Calculated properties

## SiO2/Si(110), Si atom (bonded to 1 H at 1.52 Å, 1 O at 1.72 Å and 3 Si at 2.35 to 2.43 Å; bonded to the added H; 0.5 Å into the Si from the interface) at interstitial H (charge -1; 0.1 Å into the Si from the interface) in a stack
PBEsol ΔSCF on HSE06 geometries results
remark: atoms' shifts narrowly missed their lab check; one small model of the interface; the frozen core made Si's shifts 12% too large in test molecules
ΔBE(Si 2p) vs. the interior mean of defect-free Si: -0.12 eV
ΔE_init(Si 2p) relative to the mean binding energy inside the defect-free Si: -0.49 eV
Si 2p XPS shift, screening part (ref. average peak position inside defect-free silicon): 0.37 eV